Calculated properties

Calculations on the perovskite phase of KNbO3 (stress-free, space group R3m, pseudocubic axes a ≤ b ≤ c) with r2SCAN+rVV10 (remark: not checked against measurements; one mode may be slightly unstable) yield an average polar displacement of Nb along a of 0.106 angstrom, an average polar displacement of Nb along b of 0.107 angstrom and an average c-axis polar displacement of niobium atoms of 0.107 angstrom.